Calculated properties

| Crystal | Symmetry | System | Theory | Remark | Change in the relaxed work of separation per O atom (its segregation energy from the crystal to the new surface, negative if it embrittles) [eV] | Relative change in the relaxed work of separation (from the pure crystal's) [%] | Relaxed work of separation (both faces together) [J/m²] |
|---|---|---|---|---|---|---|---|
| cubic aluminium (Al) | Fm3̄m | (111) cleavage through a layer of interstitial O, 1 O per 4 primitive in-plane unit cells (planar density 3.63 × 10¹⁴ cm⁻²), electrically neutral cell, fracture plane between layers initially 2.30 Å apart | r2SCAN meta-GGA | not checked against measurements | -1.10 | -33.8 | 1.252 |